Mg_Cu substitution at the (101)[010] STGB in θ-CuAl₂, GB solute coverage = 1.08 atoms nm⁻² by RPBE (remark: not checked against measurements; a lower structure of the clean boundary exists) → minimum E_seg with respect to an equivalent bulk CuAl₂ site (negative if bound) -0.32 eV